| compound | symmetry | case | functional | electronic density of states near the Fermi level (within about 0.4 eV) [states/eV per atom] |
|---|---|---|---|---|
| CaZr2Pd9 | P4/mmm | neutral zirconium monovacancy, 24 atoms per supercell | optPBE-vdW | 0.721 |
| Ge7C | R3m | neutral carbon monovacancy, 32-atom simulation cell, -1.6% equibiaxial strain parallel to (111) | DFT-LDA | 0.303 |